| compound | system | method | remark | gain in potential energy (at 1.2 fs) [eV] | gain in potential energy (at 9.2 fs) [eV] | gain in potential energy (at 17.2 fs) [eV] | gain in potential energy (at 25.2 fs) [eV] | gain in potential energy (at 33.1 fs) [eV] | gain in potential energy (at 41 fs) [eV] |
|---|---|---|---|---|---|---|---|---|---|
| restructured a-Si3N4 with NH2 and NH | one impact of a neutral 5 eV O atom, 0° off-normal, 0 K slab, initial line of flight 1.12 Å from N (z = 4.2 Å) and 0.41 Å from Si (z = 5.2 Å), depth z positive into the slab from the outermost host atom | r2SCAN molecular dynamics | the total energy wasn't well conserved; one trajectory, not a mean; a learned potential made the glass | -0.08 | -0.14 | -0.19 | -0.23 | -0.26 | -0.48 |